cubic AuSiAs in F-43m | DFT (LDA) | DOS near EF (about ±0.2 eV): 0.292 states/eV per atom
tetragonal Fe5Pd2PtNi2 in P4mm, cell parameters taken from Fe5Co2PtNi2 | DFT-r2SCAN | DOS near EF (about ±0.2 eV): 0.864 states/eV per atom | near-EF spin polarization: -73.31 % | largest on-site spin moment: 3.221 μB
wurtzite ZnSe, +1% isotropic strain within the (0001) plane | optB88-vdW | strain energy per atom: 1.831 meV/atom | average of the two in-plane principal stresses (tension taken as positive): 1.265 GPa
monoclinic Co6PdNi in Pm, -1.5% isotropic strain within the (001) plane | DFT-PBEsol | DOS near EF (about ±0.2 eV): 1.092 states/eV per atom | near-EF spin polarization: -73.11 % | largest on-site spin moment: 1.664 μB | average of the two in-plane principal stresses (tension taken as positive): -8.058 GPa